DFT results

crystal & system & theory & remark & result \\
\hline
amorphous form of InGaZnO₄ & 10 O atoms (those within 4 Å of the defect) at an O vacancy (charge +2; the missing O was bonded to 2 Ga and 1 Zn; nearest metals Ga at 1.6 Å, Zn at 1.9 Å, Zn at 2.5 Å, Ga at 2.8 Å and Zn at 3.1 Å) & r2SCAN & not checked against measurements; a learned potential made the glass; includes a lasting rearrangement of the glass; without the cell's charged background, about 0.2 eV higher per unit of positive charge & initial-state contribution to the mean oxygen 1s binding-energy shift from the same atoms in the absence of the defect 0.38 eV \\
amorphous oxide of In and Zn in the atomic ratio 1:2 & 12 non-hydroxyl O atoms (those within 4 Å of the defect) at interstitial H (charge +1; as a hydroxyl; nearest metals Zn at 2.5 Å, In at 2.5 Å, In at 2.7 Å, In at 2.7 Å and In at 2.8 Å) & r2SCAN & not checked against measurements; a learned potential made the glass; without the cell's charged background, about 0.2 eV higher per unit of positive charge & initial-state contribution to the mean oxygen 1s binding-energy shift from the same atoms in the absence of the defect 0.12 eV \\
TaN(001)/a-HfO₂/TaN(001) stack & model's 51 O atoms bonded to three Hf in the amorphous HfO2 in a stack & PBEsol on r²SCAN geometries & atoms' shifts narrowly missed their lab check; one small model of the interface; the shift's zero is unsure by a few tenths of an eV & average initial-state O 1s binding energy minus the mean value in the amorphous HfO₂ layer 3–5.5 Å from the metal -0.12 eV; minimum initial-state ΔE_B(O 1s) relative to the mean E_B at 3–5.5 Å from the metal in amorphous HfO₂ -0.61 eV; highest O 1s binding energy shift without final-state screening, with zero at the mean line in amorphous HfO₂ at a distance of 3 to 5.5 Å from the metal 0.33 eV \\
amorphous In-Ga oxide (In:Ga = 3:1) & 15 non-hydroxyl O atoms (those within 4 Å of the defect) at interstitial H (charge +1; as a hydroxyl; nearest metals In at 2.6 Å, In at 2.7 Å, In at 2.8 Å, Ga at 2.9 Å and In at 3.5 Å) & r2SCAN & not checked against measurements; a learned potential made the glass; without the cell's charged background, about 0.2 eV higher per unit of positive charge & initial-state contribution to the mean oxygen 1s binding-energy shift from the same atoms in the absence of the defect 0.14 eV \\
orthorhombic-phase (100) HfO₂ on top of a-SiO₂ & model's 3 O atoms bonded to two Hf in the orthorhombic HfO2 in a stack & PBEsol on HSE06 geometries & atoms' shifts narrowly missed their lab check; one small model of the interface & mean initial-state O 1s binding-energy shift (relative to the mean line inside the orthorhombic HfO2) -0.74 eV; lowest initial-state O 1s binding-energy shift (relative to the mean line inside the orthorhombic HfO2) -0.75 eV; highest initial-state O 1s binding-energy shift (relative to the mean line inside the orthorhombic HfO2) -0.73 eV \\
amorphous In-Ga-Zn oxide (In:Ga:Zn = 1:1:2) & 90 O atoms, defect-free, quenched sample 2 & r2SCAN & not checked against measurements; a learned potential made the glass & O 1s XPS binding energy shift from the all-O average (initial-state approximation, mean of the 3 sites coordinated to 4 Zn) 0.14 eV \\
amorphous In-Zn oxide (In:Zn = 1:5) & 12 non-hydroxyl O atoms (those within 4 Å of the defect) at interstitial H (charge +1; as a hydroxyl; nearest metals Zn at 2.3 Å, Zn at 2.4 Å, Zn at 2.4 Å, Zn at 2.5 Å and Zn at 2.9 Å) & r2SCAN & not checked against measurements; a learned potential made the glass; includes a lasting rearrangement of the glass; without the cell's charged background, about 0.2 eV higher per unit of positive charge & initial-state contribution to the mean oxygen 1s binding-energy shift from the same atoms in the absence of the defect -0.14 eV \\
amorphous 2:1:2 indium-gallium-zinc oxide & 16 O atoms (those within 4 Å of the defect) at an O vacancy holding two H (charge 0; as two H on metals; the missing O was bonded to 1 In, 1 Ga and 2 Zn; nearest metals Zn at 2.0 Å, Zn at 2.0 Å, Ga at 2.5 Å, In at 2.8 Å and Zn at 3.1 Å) & r2SCAN & not checked against measurements; a learned potential made the glass; includes a lasting rearrangement of the glass & initial-state contribution to the mean oxygen 1s binding-energy shift from the same atoms in the absence of the defect 0.03 eV \\
amorphous 2:3:1 indium-gallium-zinc oxide & 12 O atoms (those within 4 Å of the defect) at interstitial H (charge -1; as H on metal; nearest metals Ga at 1.8 Å, In at 2.0 Å, Ga at 2.8 Å, Ga at 3.0 Å and Ga at 3.2 Å) & r2SCAN & not checked against measurements; a learned potential made the glass; usually not the lowest form at this charge; without the cell's charged background, about 0.2 eV higher per unit of positive charge & initial-state contribution to the mean oxygen 1s binding-energy shift from the same atoms in the absence of the defect -0.24 eV \\
amorphous In-Ga-Zn oxide (In:Ga:Zn = 5:1:3) & 10 O atoms (those within 4 Å of the defect) at interstitial H (charge -1; as H on metal; nearest metals Zn at 1.7 Å, In at 1.8 Å, Zn at 2.6 Å, Zn at 3.1 Å and Ga at 3.2 Å) & r2SCAN & not checked against measurements; a learned potential made the glass; usually not the lowest form at this charge; without the cell's charged background, about 0.2 eV higher per unit of positive charge & initial-state contribution to the mean oxygen 1s binding-energy shift from the same atoms in the absence of the defect -0.10 eV \\
amorphous 5:1:6 indium-gallium-zinc oxide & 10 non-hydroxyl O atoms (those within 4 Å of the defect) at interstitial H (charge -1; as a hydroxyl; nearest metals Zn at 2.5 Å, In at 2.6 Å, In at 2.6 Å, Ga at 2.7 Å and Zn at 2.9 Å) & r2SCAN & not checked against measurements; a learned potential made the glass; it may ionize in a larger cell; metals trap two of the electrons, and in HSE06 such forms are almost never as stable as charge +1; without the cell's charged background, about 0.2 eV higher per unit of positive charge & initial-state contribution to the mean oxygen 1s binding-energy shift from the same atoms in the absence of the defect -0.07 eV \\
amorphous form of Ga₂O₃ & 13 O atoms (those within 4 Å of the defect) at an O vacancy (charge +2; the missing O was bonded to 2 Ga; nearest metals Ga at 2.4 Å, Ga at 2.7 Å, Ga at 3.0 Å, Ga at 3.3 Å and Ga at 3.5 Å) & r2SCAN & not checked against measurements; a learned potential made the glass; without the cell's charged background, about 0.2 eV higher per unit of positive charge & initial-state contribution to the mean oxygen 1s binding-energy shift from the same atoms in the absence of the defect 0.27 eV \\
amorphous 10:1:1 indium-gallium-zinc oxide & 10 non-hydroxyl O atoms (those within 4 Å of the defect) at interstitial H (charge +1; as a hydroxyl; nearest metals In at 2.5 Å, In at 2.6 Å, In at 2.7 Å, In at 2.9 Å and In at 3.1 Å) & r2SCAN & not checked against measurements; a learned potential made the glass; includes a lasting rearrangement of the glass; without the cell's charged background, about 0.2 eV higher per unit of positive charge & initial-state contribution to the mean oxygen 1s binding-energy shift from the same atoms in the absence of the defect 0.03 eV \\
amorphous oxide of Ga and Zn in the atomic ratio 1:2 & 10 non-hydroxyl O atoms (those within 4 Å of the defect) at interstitial H (charge +1; as a hydroxyl; nearest metals Ga at 2.4 Å, Zn at 2.4 Å, Zn at 2.4 Å, Zn at 2.7 Å and Zn at 2.9 Å) & r2SCAN & not checked against measurements; a learned potential made the glass; includes a lasting rearrangement of the glass; without the cell's charged background, about 0.2 eV higher per unit of positive charge & initial-state contribution to the mean oxygen 1s binding-energy shift from the same atoms in the absence of the defect 0.14 eV \\
amorphous oxide of In and Zn in the atomic ratio 1:3 & 14 O atoms (those within 4 Å of the defect) at an O vacancy (charge 0; the missing O was bonded to 1 In and 3 Zn; nearest metals Zn at 1.7 Å, Zn at 1.9 Å, In at 2.2 Å, Zn at 2.4 Å and Zn at 3.1 Å) & r2SCAN & not checked against measurements; a learned potential made the glass; it may ionize in a larger cell & initial-state contribution to the mean oxygen 1s binding-energy shift from the same atoms in the absence of the defect 0.02 eV \\
amorphous In-Ga-Zn oxide (In:Ga:Zn = 1:3:6) & 12 O atoms (those within 4 Å of the defect) at interstitial H (charge -1; as H on metal; nearest metals Ga at 1.6 Å, In at 2.4 Å, Zn at 2.9 Å, Ga at 2.9 Å and Ga at 3.0 Å) & r2SCAN & not checked against measurements; a learned potential made the glass; usually not the lowest form at this charge; without the cell's charged background, about 0.2 eV higher per unit of positive charge & initial-state contribution to the mean oxygen 1s binding-energy shift from the same atoms in the absence of the defect -0.01 eV \\